At the SevenNet-0 (machine-learned potential) level, a Ti atom occupying a Hf lattice site in a sheet of HfSe₂ (substituted fraction x = 1/12) shows a substitution energy of 0.8 eV. According to MACE-MPA-0 (machine-learned potential), an O atom occupying a N lattice site (site 4 of 4) in AlBN₂ (space group R3m, no. 160) (substituted fraction x = 1/16) has a substitution energy of -3.5 eV. According to r2SCAN, a neutral C vacancy (next to 6 Hf) in ordered Hf₀.₈Zr₀.₂C (space group C2/m, no. 12) (30-atom simulation cell) has a mean outward shift of the defect site's first shell of neighbours of 0.091 Å and a largest shift of a host atom of 0.101 Å. According to PBEsol, a (110)-cut slab of MnRh (~8 Å thick) has a lattice constant a of 2.988 Å, a lattice constant b of 4.225 Å, a mean distance to the nearest neighbour of 2.526 Å and a height between the outermost atoms of 6.459 Å. At the PBEsol level, the (010) FeSb₂ surface (space group Pnnm, no. 58) (9.6-Å-thick slab) (remark: doubtful) shows a density of states within about 0.2 eV of the Fermi level of 0.841 states/eV per atom. At the rVV10 level, a two-dimensional (2D) nanosheet of ordered InSe₀.₅S₀.₅ (space group R3m, no. 160) (2-layer) shows an ionization energy of 5.8 eV. At the r2SCAN+D3(BJ) level, a two-dimensional (2D) nanosheet of alpha-As (2-layer) shows a calculated smallest direct gap of 1.899 eV. In the lab, bulk As (black arsenic, Cmce) shows a band gap of 0.3 eV (direct, bulk). At the r2SCAN level, an Ag atom occupying a Mg lattice site in MgHfB₄ (space group Pmmm, no. 47) (substituted fraction x = 1/4) shows a substitution energy of 2.5 eV. At the PBE level, the (110) RuCuAl₂ surface (space group Cmme, no. 67) (8.6-Å-thick slab) (remark: doubtful: it includes the strain energy of another functional's geometry) shows a surface energy of 1.6 J/m2. At the PBE level, a two-dimensional (2D) nanosheet of Ti₂Mo₂TeSe₇ (remark: doubtful) shows an ionization energy of 5.4 eV. According to optB88-vdW, the (101̄0) YLiSi surface (space group P6̄2m, no. 189) (12.0-Å-thick slab) (remark: doubtful) has a density of states within about 0.2 eV of the Fermi level of 0.088 states/eV per atom. At the LDA level, a two-dimensional (2D) nanosheet of Sn₃SSe₅ (space group R3, no. 146) (2-layer) (remark: doubtful) shows an electron affinity of 5.5 eV. According to PBE+D3(BJ), a sheet of InGaSeTe (space group P3m1) (3 layers) has a cleavage energy of 0.4 J/m2. According to PBE, the (010) TiNiGe surface (space group Pnma, no. 62) (3.7-Å-thick slab) has a work function of 4.2 eV. At the PW91 level, the (110) surface of Li2CaSi (space group P4/mmm) (10.0 Å film) shows a work function of 3.2 eV. According to r2SCAN, an In atom occupying a Pd lattice site (site 4 of 4) in Pd₇Ga₃ (space group C2/m, no. 12) (In doping level: 14.3%) has a lattice constant a of 13.99 Å, a lattice constant b of 4.215 Å, a lattice constant c of 5.453 Å, a mean distance from the doped site to its 13 nearest neighbours of 2.885 Å and a change in volume per atom of 3.917 %.